{"formula": "C adatom sitting over a second-layer C, with a dangling bond and three Si back-bonds, near the nitrided SiO₂ interface on polar 4H-SiC faces", "case": "0.5 Å into the amorphous SiO2 from interface 1, the Si face, (0001), of 4H-SiC against nitrided SiO2, total charge 0, reaction: C-H → bare C + H in a nearby bond", "xc": "hybrid DFT (HSE06)", "remark": "one path at one site in one model; this method missed its lab check", "energy change of the reaction (products minus reactants) [eV]": 4.96}
{"formula": "threefold-coordinated Si atom (two Si neighbors, one O neighbor, one dangling bond) near the substrate interface in Si(001)/SiO₂/HfO₂ model 2", "case": "0.5 Å into the Si from interface 1, the upper (001) face of Si against SiO2, total charge -1, reaction: Si-H + H in a bond of the channel → bare Si + H2", "xc": "HISS", "remark": "one path at one site in one model; the bonds that change differ from those named; an end point may not be fully relaxed; the reactants have a lower arrangement; the products have a lower arrangement; the same calculation in HSE06 missed its lab check", "energy change of the reaction (products minus reactants) [eV]": 0.26}
{"formula": "SiO2 on Si(001) (model 3)", "case": "Si dangling bond (backed by three Si, a centre of the Pb family) near the interface, 0.9 Å into the Si from interface 1, total charge 0, reaction: Si-F → bare Si + F in a nearby bond", "xc": "hybrid DFT (HSE06)", "remark": "one path at one site in one model; not checked against measurements", "energy change of the reaction (products minus reactants) [eV]": 1.79}
{"formula": "a regular Si-N bond near the interface of Si3N4 on Si(001)", "case": "1.8 Å into the amorphous Si3N4 from interface 1, total charge 0, reaction: among the atoms of Si-N + H2, a step that breaks H-H and forms Si-H, Si-H and N-H", "xc": "hybrid DFT (HSE06)", "remark": "one path at one site in one model; not checked against measurements", "energy change of the reaction (products minus reactants) [eV]": 0.97}
{"formula": "O vacancy near the interface of amorphous Al₂O₃ on one-layer MoS₂", "case": "6.2 Å into the amorphous Al2O3 from interface 1, total charge 0, reaction: the O vacancy + H2 → 2 H on its cations", "xc": "RPBE", "remark": "one path at one site in one model; may include a change elsewhere in the stack; the H2 is bound to the site; not checked against measurements", "energy change of the reaction (products minus reactants) [eV]": -2.50}
{"formula": "Ga dangling bond back-bonded to three N atoms near the SiO₂/GaN(11̄00) interface", "case": "0.7 Å into the GaN from interface 2, total charge 0, reaction: Ga• + HF → Ga-F + H", "xc": "r2SCAN+rVV10", "remark": "one path at one site in one model; an end point may not be fully relaxed; not checked against measurements", "energy change of the reaction (products minus reactants) [eV]": 0.75}
{"formula": "intact Ga–O bond near the interface of amorphous SiO₂ on a β-Ga₂O₃(2̄01) substrate", "case": "0.0 Å into the β-Ga2O3 from interface 1, total charge 0, reaction: Ga-O + HF → Ga-F + H-O", "xc": "r2SCAN+rVV10", "remark": "one path at one site in one model; may include a change elsewhere in the stack; not checked against measurements", "energy change of the reaction (products minus reactants) [eV]": 0.11}
{"formula": "Ga dangling bond back-bonded to three N atoms near the interface of SiO₂ on the polar faces of Al₀.₂₅Ga₀.₇₅N", "case": "0.6 Å into the Al0.25Ga0.75N from interface 1, the metal face, (0001), of Al0.25Ga0.75N against SiO2, total charge 0, reaction: among the atoms of Ga-H + H2O, a step that breaks Ga-H and O-H and forms Ga-O and H-H", "xc": "HISS", "remark": "one path at one site in one model; not checked against measurements", "energy change of the reaction (products minus reactants) [eV]": 1.22}
{"formula": "regular Zr-O bonding site near the all-amorphous interface of ZrO₂ on Al₂O₃", "case": "1.3 Å into the amorphous ZrO2 from interface 1, total charge 0, reaction: Zr-O + H2 → Zr-H + H-O", "xc": "hybrid DFT (HSE06)", "remark": "one path at one site in one model; an end point may not be fully relaxed; the path dips below its end; not checked against measurements", "energy change of the reaction (products minus reactants) [eV]": -0.47}
{"formula": "a Ge dangling bond (backed by two Ge and one O) near the interface of Al2O3 on Ge(001)", "case": "0.3 Å into the Ge from interface 2, the lower (001) face of Ge against Al2O3, total charge 0, reaction: Ge-H + H′2 → Ge-H′ + HH′", "xc": "DFT (r2SCAN)", "remark": "one path at one site in one model; not checked against measurements", "energy change of the reaction (products minus reactants) [eV]": 0.00}